{"formula": "In3AlBa2Se4Te4", "sg": "#6", "xc": "r2SCAN", "static dielectric constant": 11.1}
{"formula": "In3AlP3As", "sg": "Amm2", "case": "-2.4% biaxial strain in the (010) plane", "xc": "r2SCAN", "static dielectric constant": 11.7}
{"formula": "B6Sb5P", "sg": "#157", "case": "+4.5% shear deformation between [11-20] and [0001]", "xc": "PBEsol", "remark": "doubtful", "static dielectric constant": 11.9}
{"formula": "BiBa4Te2Br", "sg": "#139", "xc": "r2SCAN+D4", "remark": "doubtful", "static dielectric constant": 13.2}
{"formula": "TaKO3", "sg": "#148", "xc": "PBEsol", "static dielectric constant": 10.3, "experiment": "TaKO3 (cubic perovskite, Pm-3m): static permittivity = 242"}
{"formula": "Zn2CaSrCl8", "sg": "#82", "case": "+3.6% shear deformation between [001] and [110]", "xc": "r2SCAN", "static dielectric constant": 8.9}
{"formula": "HfLiNO", "sg": "#187", "xc": "PBEsol", "static dielectric constant": 17.4}
{"formula": "TiZrMgO5", "sg": "#36", "xc": "PBEsol", "static dielectric constant": 21.5}